{"compound": "amorphous In-Ga-Zn oxide (In:Ga:Zn = 1:1:2)", "system": "Zn atom (neighbours O at 1.95, 1.99, 2.06 and 2.12 Å; nearest metal Zn at 2.86 Å; 2.29 Å from the defect) at interstitial H (charge 0; as H on metal; nearest metals Zn at 1.7 Å, Zn at 2.3 Å, In at 2.7 Å, Ga at 2.7 Å and Zn at 3.0 Å)", "method": "LAK on r2SCAN geometries", "remark": "a learned potential made the glass; this form is never the stable one in HSE06", "net s spin on the atom (in its PAW sphere) [electrons]": -0.004, "net p spin on the atom (in its PAW sphere) [electrons]": -0.004, "net d spin on the atom (in its PAW sphere) [electrons]": 0.005}
{"compound": "reaction Si2* → 2 Si* on Ni/Si-terminated NiSi(111)", "method": "harmonic transition-state theory on rev-vdW-DF2", "remark": "this method missed its lab check on barriers; the barrier may be far too high, as the path may not begin at the reactant's lowest pose", "log10 of the backward rate constant in s⁻¹ (300 °C, per site at unit coverages)": 2.5}
{"compound": "HfCp(NMe2)3 adsorbed on bare Cu2O(111)", "system": "coverage 0.81 per nm², intact", "method": "r2SCAN+rVV10", "remark": "partly dissociated, with a bond stretched by over 18%; distant slab atoms move, so it may depend on the cell's size; the surface is metastable, as it has a lower form", "shortest bond from adsorbate Hf to surface O [Å]": 2.09, "shortest bond from adsorbate N to surface Cu [Å]": 1.94, "largest change in Hf-N bond length on adsorption [Å]": 0.415, "largest change in Hf-C bond length on adsorption [Å]": -0.052, "largest change in C-N bond length on adsorption [Å]": 0.040}
{"compound": "triply charged cation [RuF(H2O)5]³⁺ in water", "system": "octahedral, spin multiplicity 3", "method": "ωB97M-V/SMD//B3LYP-D4 with no outer waters", "HOMO energy [eV]": -12.676, "LUMO energy (may be a diffuse state) [eV]": -3.456, "continuum solvation energy [kJ/mol]": -2167.9, "dipole moment (about the center of mass) [D]": 14.68}
{"compound": "clean anatase TiO2(101) surface", "system": "ordered monolayer of the thiol C8H18S (R-SH → RS* + H*, R = octyl, H* on a surface anion)", "method": "rev-vdW-DF2", "remark": "not checked against measurements; a small difference, which magnifies errors; at one density or more, protons moved, so the layer isn't quite the equation's product", "reaction energy per added molecule (on going from 2.58 to 3.45 per nm², negative if favourable) [eV]": -1.2, "reaction energy per added molecule (on going from 3.45 to 5.17 per nm², negative if favourable) [eV]": -1.3}
{"compound": "hydrolysis of the Ge-H bond of Ge(SiH3)3-H (SiGe cluster model) in water", "system": "neat H₂O, direct path not via an adduct, 3 added explicit H₂O", "method": "ωB97M-V/SMD//B3LYP-D4", "remark": "this method missed its lab check", "electronic energy of the reactant complex relative to the separated reactants [kJ/mol]": -20.1, "electronic energy of the transition state relative to the separated reactants (Ge-O forms, Ge-H breaks and H transfer) [kJ/mol]": 163.3, "electronic energy of the product complex relative to the separated reactants [kJ/mol]": 10.9}
{"compound": "Y2Rh3Sn5", "space_group": "Cmc21", "system": "r2SCAN cell and atomic positions, with b > c > a", "method": "HSE06 + Boltzmann transport with a constant mean free path", "remark": "the same calculation in r2SCAN missed its lab check; so anisotropic that a polycrystal's value can lie far from the mean", "apparent carrier density from the size of the mean Hall coefficient at 295 K [×10²² cm⁻³]": 1.18, "Hall mobility at 295 K per nm of mean free path [cm²/(V s)]": 2.32}
{"compound": "process e⁻ + HfCl3(OAc) → HfCl3⁻ + OAc (DEA, gas phase)", "method": "B2GP-PLYP-D3(BJ)//ωB97X-D3(BJ)", "remark": "not checked against measurements", "thermochemical threshold energy at 0 K [eV]": 4.41}
{"compound": "2H-WS2", "space_group": "P63/mmc", "system": "nitrogen–chlorine complex (N_S–Cl_S), 2H polytype, at the measured lattice, charge 0, C3v symmetry, local vibrational mode: the 3rd highest of 3, mostly of atoms other than the defect's N, in a phonon gap", "method": "DFT-r2SCAN", "remark": "its lab check passed, but had no case like this", "isotope shift of the harmonic wavenumber (¹⁵N in place of ¹⁴N at the defect's N) [cm-1]": -0.1}
{"compound": "single-atom Pt on a suspended graphene sheet with a 4O-substituted divacancy rim", "method": "r2SCAN+rVV10", "remark": "not checked against measurements", "barrier to pass through the sheet from where it lands [eV]": 2.39}
{"compound": "InGaZnO4 (amorphous, quench rate = 270 K/ps)", "system": "In atom (neighbours O at 2.07, 2.09, 2.09 and 2.10 Å; nearest metal Ga at 3.17 Å; 2.27 Å from the defect) at an O vacancy (charge +1; the missing O was bonded to 2 In and 1 Ga; nearest metals Ga at 2.0 Å, In at 2.3 Å, In at 2.6 Å, Zn at 2.8 Å and In at 3.1 Å)", "method": "DFT-r2SCAN", "remark": "not checked against measurements; a learned potential made the glass; this method's Ga and In couplings were 30 to 70% too small in two measured radicals; the isotropic part lacks core polarization; this form is never the stable one in HSE06", "isotropic ¹¹⁵In hyperfine coupling [MHz]": 971, "principal ¹¹⁵In hyperfine value (smallest in size) [MHz]": 931, "principal ¹¹⁵In hyperfine value (middle in size) [MHz]": 934, "principal ¹¹⁵In hyperfine value (largest in size) [MHz]": 1048}
{"compound": "Bi7Cu4S12", "space_group": "C2/m", "system": "structure optimized with r2SCAN, axes chosen so that a > c > b", "method": "LAK + Boltzmann transport with a constant mean free path", "remark": "the same calculation in r2SCAN missed its lab check; a component's sign depends on the scattering that is assumed; so anisotropic that a polycrystal's value can lie far from the mean", "ordinary weak-field Hall coefficient at 295 K (negative if electron-like) (averaged over directions) [×10⁻¹⁰ m³/C]": -113}